When Cl on O's site next to N on O's site in monoclinic ZrO2 (P21/c) (charge 0, on the O site with 3 Zr at 2.05 to 2.16 Å and the O site with 4 Zr at 2.15 to 2.27 Å) is calculated with r2SCAN, the Bader atomic charge at a single O site (distance to defect centre: 4.5 Å) is -1.35 e, the Bader atomic charge at a single O site (distance to defect centre: 4.7 Å) is -1.35 e and the Bader atomic charge at a single O site (distance to defect centre: 5.3 Å) is -1.34 e.
When interstitial H in amorphous In-Ga oxide (In:Ga = 1:2) (charge +1, as a hydroxyl whose O is bonded to Ga at 1.92 Å, Ga at 2.04 Å, with the next O 1.97 Å from H) is calculated with r2SCAN (remark: a learned potential made the glass; this method's wavenumbers just missed their lab check), the harmonic O–H stretch wavenumber is 3583 cm-1, the d(O–H) is 0.973 Å and the Bader charge of H is 0.59 e.
When iridium ditelluride (IrTe2) (C2/m, #12) (r2SCAN-optimized geometry with lattice parameters b < c < a) is calculated with PBEsol + Boltzmann transport with a constant mean free path (remark: not checked against measurements), the transverse Lorentz-force magnetoresistance Δρ/ρ (mean over three axes, B × MFP = 100 T nm) is 1.1 %, the transverse Lorentz-force magnetoresistance Δρ/ρ (mean over three axes, B × MFP = 1000 T nm) is 35 %, the longitudinal Lorentz-force magnetoresistance Δρ/ρ0 (three-axis mean, B × mean free path = 100 T nm) is 0.81 % and the longitudinal Lorentz-force magnetoresistance Δρ/ρ0 (three-axis mean, B × mean free path = 1000 T nm) is 27 %.
When gaseous CoCp(C2H4) (name: (cyclopentadienyl)(ethylene)cobalt) is calculated with ωB97X-D3(BJ), the ZPVE is 3.779 eV.
When CH3CH2NHCH3 on the Ni/Si-terminated (111) surface of NiSi is calculated with rev-vdW-DF2 (remark: this method missed its lab check on binding energies), the ΔG_ads (harmonic approximation, 200 °C, 10 Pa) is -0.23 eV, the ΔG_ads (harmonic approximation, 300 °C, 10 Pa) is 0.03 eV and the ΔG_ads (harmonic approximation, 400 °C, 10 Pa) is 0.29 eV.
When RhCl(PF3)2 adsorbed on Rh(211) is calculated with optB88-vdW//rev-vdW-DF2 (remark: the same calculation in rev-vdW-DF2 missed its lab check on binding energies; a bond is so stretched that an adsorbate may be little more than its pieces; some starts fell apart, so it may be short-lived), the ΔG_ads (harmonic approximation, 200 °C, 10 Pa) is -2.85 eV, the ΔG_ads (harmonic approximation, 300 °C, 10 Pa) is -2.57 eV and the ΔG_ads (harmonic approximation, 400 °C, 10 Pa) is -2.30 eV.
When SiHI3 adsorbed on Si-terminated MnP-type RhSi(011) (axes b < a < c) is calculated with optB88-vdW//rev-vdW-DF2 (remark: the same calculation in rev-vdW-DF2 missed its lab check; some starts fell apart, so it may be short-lived), the adsorbate binding energy (negative = attractive) is -0.97 eV and the reaction energy to form it from the gases HI, SiH4 and H2 is -3.04 eV.
We ran a mean-field microkinetic model on optB88-vdW//rev-vdW-DF2 (worse than guessing on published processes) on thermal ALD of Al3Ti on Al-terminated Al3Ti(110) from Ti(N(CH3)2)4, then AlH3(N(CH3)3) (doses: 10 Pa for 2 s then 100 Pa for 10 s, with 5 s purges) (remark: this model missed its lab check; the model has no sink for the precursor's carbon, so any that stays limits growth; some by-products' volatility is assumed; saturation is unsure, as dense layers rebuild the surface; no growth of Al3Ti, with solid AlN favoured; that may be false, as this functional puts deposition too far uphill; the co-reactant alone keeps depositing its own metal; a gap in growth may be false, as a full layer can jam in the model) and found that its net number of Al atoms deposited per unit area per cycle at 200 °C is 0.00 atoms/nm², its net number of Ti atoms deposited per unit area per cycle at 200 °C is 0.00 atoms/nm², its net number of Al atoms deposited per unit area per cycle at 300 °C is 0.00 atoms/nm², its net number of Ti atoms deposited per unit area per cycle at 300 °C is 0.00 atoms/nm², its net number of Al atoms deposited per unit area per cycle at 400 °C is 0.00 atoms/nm² and its net number of Ti atoms deposited per unit area per cycle at 400 °C is 0.00 atoms/nm².
When the gas-phase dissociation AlHEt → AlH + C2H5 is calculated with r2SCAN-D4//ωB97X-D3(BJ) (remark: not checked against measurements), the energy required to break the bond at T = 0 K is 1.83 eV.
We ran BEEF-vdW on rescaled rev-vdW-DF2 geometries on O substituting for one Al atom in the outermost atomic layer of Al-terminated θ-CuAl2(001) (optimized geometry has O off its nominal site) (remark: the same calculation in rev-vdW-DF2 missed its lab check on pure metals; metastable, as the impurity lies lower away from the site) and found that its substitution energy of O for Al (O referenced to gas-phase H2O minus H2, Al to solid Al) is -0.85 eV and its solute segregation energy (zero at the corresponding site 4.7 Å deep, negative where this site is more stable) is -0.40 eV.
When Au on Si's site in diamond cubic Si (Fd-3m) (charge -1) is calculated with r2SCAN (remark: rough, as its electronic state depends on the k-points; sensitive to a small gap between the defect's levels), the Au self-force constant along the softest principal axis is 8.4 eV/Å², the middle eigenvalue of the on-site force-constant matrix of Au is 11.9 eV/Å² and the on-site force constant of Au along the stiffest direction is 12.2 eV/Å².
We ran HSE06 + one-dimensional multiphonon theory on a Hf interstitial in monoclinic hafnium oxide (P2_1/c, #14) (total spin moment of 0 μB in the +2 charge state and 1 μB in the +1 charge state) (remark: a lower electronic state was found; near or past the s-wave limit, so it only shows fast capture; such values missed their lab check badly, and real capture can be far faster) and found that its σn (direct multiphonon, 300 K, q = +2) is 1.7e-14 cm², its σn (direct multiphonon, 150 K, q = +2) is 1.6e-14 cm², its σn (direct multiphonon, 450 K, q = +2) is 2.1e-14 cm², its electron capture coefficient Cn at 300 K by direct multiphonon capture, initial charge state +2 is 1.6e-07 cm³/s and its Eσ for electron capture near 300 K, initial charge state q = +2 is 0.01 eV.
When La-doped ZnO (P63mc, 6.25% of Zn sites substituted, 2.6×10²¹ cm⁻³) (periodically repeated neutral dopants, lattice constants fixed at the undoped r2SCAN values, no SOC) is calculated with LAK on r2SCAN geometries (remark: not checked against measurements), the host-core-aligned shift of the valence band maximum (VBM) with doping is 0.046 eV, the spectral weight PKm(k) of the valence band edge state is 74 %, the percentage contribution of lanthanum to the valence band maximum (VBM) is 0.1 %, the host-core-aligned shift of the conduction band minimum (CBM) with doping is 0.090 eV, the Bloch character retained by the conduction band edge is 86 % and the CBM weight on La is 3.0 %.
We ran HSE06 on an N dangling bond (backed by three Ga) with added H near the interface of SiO2 on GaN(1-100) (z = 0.9 Å into GaN, with z = 0 at interface 2) (remark: one site in one model; a lower structure may be missing; not checked against measurements) and found that its detachment energy of hydrogen as a free atom, with the charge state staying at 0 is 5.00 eV, its H BE w.r.t. isolated atom (Fermi level at GaN VB maximum, positive = bound) is 5.00 eV, its binding energy relative to an isolated H atom with the Fermi level at midgap of GaN (positive = bound) is 4.86 eV and its E_bind(H) (isolated-atom reference, exothermic positive, EF = E_CBM of GaN) is 3.25 eV.
We ran rev-vdW-DF2//r2SCAN+rVV10 on the reaction triazole → C2H3N3* (with its ring open; triazole = 1,2,4-triazole) on clean Cu(111) (0.88 nm² surface unit cell) (remark: r2SCAN+rVV10 missed its lab check on barriers) and found that its activation energy from the adsorbed state is 1.84 eV and its energy of the transition state with respect to the separated reactants is 1.08 eV.
We ran r2SCAN+rVV10 on t-phase (P42/nmc) Hf0.5Zr0.5O2 with Al dopants on 6.25% of cation sites and both compensating (1.56%) and uncompensated (1.56%) vacancies on the O sublattice (zero stress, one Hf15Zr15Al2O62 special quasirandom structure (SQS)) and found that its effective coordination number (ECN) of O is 3.1 and its average bond length lav of O is 2.107 Å.